{"compound": "WMoS2Se2", "space_group": "P-6m2", "system": "(0001) in-plane biaxial strain of +2%", "method": "PET-OMat-S+D3(BJ) (machine-learned potential)", "strain-induced change in total energy [meV per atom]": 11.13, "average of the two in-plane principal stresses (tension taken as positive) [GPa]": 4.675}
{"compound": "WNb2CrN4", "space_group": "P-3m1", "method": "SevenNet-0 (machine-learned potential)", "remark": "not the ground state", "C11 [GPa]": 356.7, "C12 [GPa]": 310.0, "C13 [GPa]": 197.1, "C33 [GPa]": 494.2, "C44 [GPa]": -65.27}